Rb2LiAlH6 (Fm-3m), (110) surface, 11.3 Å film
functional: r²SCAN
VBM depth below vacuum: 4.48 eV